DFT results

When Br migration by the interstitial mechanism in wurtzite ZnO (P63mc) (path: the lowest for long-range travel, charge -1) is calculated with r2SCAN (remark: a rival form or path lies close; not checked against measurements), the energy barrier to migration with the cell volume changed hydrostatically by -1.5% is 0.731 eV, the energy barrier to migration with the cell volume changed hydrostatically by +1.5% is 0.886 eV, the diffusion barrier at +2% equibiaxial strain in the (001) plane is 0.769 eV, the migration energy at -1% strain under uniaxial stress along [100], most favorable orientation is 0.801 eV and the migration energy at +1% strain under uniaxial stress along [100], most favorable orientation is 0.801 eV.